First-principles data

ZnSiN2 (R3m) / GGA-PBE / elastic constant C13 80.68 GPa / elastic constant C33 340.9 GPa / elastic constant C44 74.71 GPa / Poisson's ratio (Hill average) 0.273 / longitudinal speed of sound in a polycrystal 7.842 km/s / transverse speed of sound in a polycrystal 4.385 km/s